Calculated properties

Task: estimate the r²SCAN+rVV10 result for Co8Fe (I4/mmm, No. 139).
Answer: net spin moment 2.02 Bohr magnetons per atom

Q: What does r²SCAN+rVV10 give for RbNa5As2 (Immm)?
A: The net spin moment is 0.00 Bohr magnetons per atom.

Q: What does r²SCAN+rVV10 give for Pb2Rb2Se3 (I213, No. 199)?
A: The net spin moment is 0.00 Bohr magnetons per atom.

Task: estimate the DFT-PBEsol result for Ir16Hf15La8Sr (P-4m2, No. 115).
Answer: net spin moment 0.00 Bohr magnetons per atom

Task: estimate the DFT (r2SCAN) result for OsZrHf14O32 (P1, No. 1).
Answer: net spin moment 0.00 Bohr magnetons per atom

Q: What does r²SCAN+rVV10 give for Ca2O2F2 (C2/m, No. 12)?
A: The net spin moment is 0.00 Bohr magnetons per atom.

Q: What does DFT (r2SCAN) give for W3Nb5 (P4/mmm, No. 123)?
A: The net spin moment is 0.00 Bohr magnetons per atom.

Task: estimate the DFT (r2SCAN) result for ZnPtSr (Cmcm, No. 63).
Answer: net spin moment 0.00 Bohr magnetons per atom